MgCdY6Si4 in P4/mmm by HSE06 → electronic DOS in a window of about ±0.4 eV centered on the Fermi energy 0.634 states/eV per atom
trigonal Hg3Ti9CN2 in P-3m1, #164, cell parameters taken from Ti9Zn3CN2 by HSE06 → electronic DOS in a window of about ±0.4 eV centered on the Fermi energy 0.553 states/eV per atom
triclinic RhPd3La4 in P-1, #2 by HISS → electronic DOS in a window of about ±0.4 eV centered on the Fermi energy 0.556 states/eV per atom
CoNi5O8 in F-43m by PBEsol (remark: doubtful) → electronic DOS in a window of about ±0.4 eV centered on the Fermi energy 0.472 states/eV per atom, spin polarisation near the Fermi level -77.09 %, maximum local spin moment 2.234 Bohr magnetons
orthorhombic NbTi3Si2 in Cmcm, #63 by PBEsol → electronic DOS in a window of about ±0.4 eV centered on the Fermi energy 0.599 states/eV per atom, energy relative to the Fmm2 ordering -0.071 meV per atom
tetragonal MnVBaP2 in I-4m2, #119 by PBEsol (remark: doubtful) → electronic DOS in a window of about ±0.4 eV centered on the Fermi energy 0.658 states/eV per atom, spin polarisation near the Fermi level -14.11 %, maximum local spin moment 1.987 Bohr magnetons
rhombohedral Ti3TaSi4C8 in R3m, #160, under 6 GPa by r2SCAN → electronic DOS in a window of about ±0.4 eV centered on the Fermi energy 0.162 states/eV per atom
hexagonal Co2Nb in P6_3/mmc, #194, -0.8% (0001) biaxial strain by rVV10 → electronic DOS in a window of about ±0.4 eV centered on the Fermi energy 1.497 states/eV per atom, maximum local spin moment 0.000 Bohr magnetons